DFT results

Calculations on the reaction O-SiH(NMe2)2* → O-SiH(NMeCH2)* + HNMe2 (hydrogen transfer between ligands; following O-H* + SiH(NMe2)3 → O-SiH(NMe2)2* + HNMe2; the grafted Si is bonded to one O of the surface) on α-cristobalite SiO2(101) with 4.9 single silanols per nm² (1.63 nm² cell) with rev-vdW-DF2//r2SCAN+rVV10 (remark: not checked against measurements; other bonds change too) yield an energy change of reaction, final state = separated products of 2.48 eV, a surface reaction energy excluding product desorption of 1.35 eV and an E_des (product) of 1.13 eV.